Simulation summary

PBEsol gives CdTlAsCl₆ (P312, No. 149) a B0 of 19 GPa.

PET-MAD-S 1.6 (machine-learned potential) gives Al₃PdMg₃Ge₂ (P6̄2m, No. 189) a B0 of 70 GPa.

PBEsol gives Pt₃Zr₅ (P4̄m2, No. 115) a B0 of 163 GPa.

PET-MAD-S 1.6 (machine-learned potential) predicts that Pb5CdSe6 (C2/m) has a B0 of 48 GPa.

PET-OMat-S (machine-learned potential) predicts that GaSc₆N₇ (R3̄, No. 148) has a B0 of 193 GPa.

PET-OMat-S (machine-learned potential) predicts that Ta2V3Re (R-3m) has a B0 of 224 GPa.

PET-MAD-S 1.6+D3(BJ) (machine-learned potential) gives LiLuS2 (I41/amd) a B0 of 61 GPa.

PBEsol gives KLi2Bi (R-3m) a B0 of 15 GPa.

PET-MAD-S 1.6 (machine-learned potential) predicts that Sn₃Ge₈Si (P3m1, No. 156) has a B0 of 56 GPa.

HSE06 predicts that BaSr2TiSn2O9 (P3m1) has a B0 of 173 GPa.

PBEsol predicts that Ca2ZnSi (Amm2) has a B0 of 44 GPa.

MACE-MPA-0 (machine-learned potential) predicts that CoPtSi (F4̄3m, No. 216) has a B0 of 182 GPa.

MACE-MPA-0 (machine-learned potential) gives Al₂PSbO₈ (Cmmm, No. 65) a B0 of 213 GPa.

PBEsol gives CuPdHf (P4/nmm, No. 129) a B0 of 162 GPa.

SOGGA predicts that MgFr₂H₄ (I4/mmm, No. 139) has a B0 of 18 GPa.

PET-OMat-S (machine-learned potential) gives In3GaPSb3 (R3m) a B0 of 41 GPa.